DFT results

Crystal	Symmetry	Method	Remark	Result	measured
YTiF6	No. 2	r²SCAN+U	the magnetic order is undecided	site magnetic moment (max.) 0.73 μ_B; saturation magnetisation μ_0M_s 0.08 T; energy of the lowest non-ferromagnetic order relative to the ferromagnetic state 0.0 meV per magnetic atom	-
Bi2CoSnO6	No. 15	r²SCAN+U+rVV10	-	magnetic moment 0.00 μ_B/atom	-
AgTaS3	Cmcm	r2SCAN	-	density ρ 6.85 g/cm3; formation energy ΔE_cp relative to the most competing phases -2 meV/atom; N(E_F) 0.01 per eV per atom	AgTaS3 (phase not stated): density 6.82 g/cm³ (orthorhombic, layered)
Ba3CaGeN4	No. 14	r2SCAN	-	density ρ 5.40 g/cm3; formation energy ΔE_cp relative to the most competing phases 35 meV/atom; cohesive energy per atom 4.21 eV atom⁻¹	-